Ca3MgC6 (Pm) by HSE06 (remark: doubtful: the cell and its end members may not have kept one structure) → ΔH_mix relative to Mg2C3 (Pnnm) and Ca2C3 (Pnnm) 18.8 meV atom⁻¹
CaMnF6(010) surface (C2/m), 8.6 Å film by vdW-DF-cx → E_vac − E_CBM 6.15 eV
Ag3Cu2Al3 (P3m1), neutral aluminum-on-copper antisite defect (Al_Cu) (next to 3 Ag and 9 Cu), 32-atom cell by HSE06 → D(E) averaged from about 0.4 eV below to about 0.4 eV above EF 0.254 states/eV per atom
ordered Ta1.75Nb0.25N (P3m1), neutral tantalum vacancy (V_Ta) (site 5 of 7), 48-atom cell, from the pure elements by PBEsol → E_form 2.80 eV
palladium, substitutional rhenium atom (Re_Pd), 1 in 27 by HSE06 → substitutional energy -0.62 eV
alpha-silver gallium oxide, mercury replacing silver (Hg_Ag), 7.69% Hg by HSE06 → calculated HOMO-LUMO gap 0.000 eV
Ag6Al(101) surface (I4/mmm), 8.7 Å film by r²SCAN → average nearest-neighbor distance ⟨dNN⟩ 2.745 Å, vertical distance between the film's topmost and bottommost nuclei 7.990 Å, shortest interatomic distance d_min 2.621 Å
Mg2PdNi (P4/mmm), cadmium replacing magnesium (Cd_Mg), 1 in 16 by WC → D(E) averaged from about 0.4 eV below to about 0.4 eV above EF 0.379 states/eV per atom
Nb2Pd(101) surface (I4/mcm), 9.9 Å film by r²SCAN → D(E) averaged from about 0.2 eV below to about 0.2 eV above EF 1.131 states/eV per atom
Hf2ZrTiN4 (R-3m) by PBEsol → D(E) averaged from about 0.4 eV below to about 0.4 eV above EF 0.332 states/eV per atom
KLiCu2Br4(001) surface (I222), 4.2 Å film by HSE12s → E_vac − E_CBM 2.33 eV
HfSi2C3(100) surface (Imm2), 6.4 Å film by HISS → calculated energy gap 1.99 eV
V4Mo5(110) surface (C2/m), 14.9 Å film by PBEsol → calculated energy gap 0.00 eV
Fe4PdNi5 (Pmmm) by EAM (force field) → cell volume per atom 11.7 Å3/atom
ruthenium metal (R-3m), neutral vacancy (V_Ru) (site 1 of 2), 36-atom cell, from the pure elements by PBEsol → E_form 2.72 eV
BaCaMgMoO6 (F-43m) by r²SCAN → cell volume per atom 12.5 Å3/atom